Simulation summary

[GGA-PBE] zinc-blende ZnS (space group F-43m), -2.4% axial strain in the [110] direction: mass per unit volume = 4.039 g/cc, avg. NN distance r_NN = 2.348 angstrom, shortest center-to-vertex distance in the Zn coordination polyhedron = 2.348 angstrom, longest Zn–neighbour distance in the first coordination sphere = 2.358 angstrom, average transverse strain = 0.668 % [experiment: unstrained ZnS (α, cubic, F-43m): density = 4.09 g/cm³ (293 K)]